Computed values

With PBEsol, we obtain for monoclinic HfO2 of space group P21/c doped with La (3.12% of cation sites) and Sc (3.12% of cation sites), compensated by vacancies on 1.56% of O sites (0 GPa, Hf30LaScO63 quasirandom supercell, single configuration) (remark: not checked against measurements) a shortest lattice parameter of the pseudocubic cell of 5.109 Å, an intermediate edge length of the pseudocubic cell of 5.190 Å and a longest cell edge in the pseudocubic setting of 5.281 Å.

With ωB97M-V/SMD//B3LYP-D4, we obtain for the first intermediate in the aqueous cleavage of the Si-O bond of Si(NH2)3-OSiH3 (a cluster model of silicon oxynitride) by HF with H3O⁺ (3 further explicit waters, etchant at 1 mol/L, its parts already together, associative path; at this point: adduct) a WBI(Si–O_leaving) of 0.65, an IAO atomic charge at the Si centre of 1.80 e, a charge of the departing O atom in the intrinsic atomic orbital basis of -1.02 e and a Wiberg bond order of the new Si–F bond of 0.46.